First-principles data

With PBEsol+DMFT, we obtain for Ti₆CN₂ (P3̄1m) a largest lasting moment of a d shell in the paramagnet of 0.152 μB, a largest instantaneous moment of a d shell of 1.554 μB and a mass enhancement of the quasiparticles of 1.178.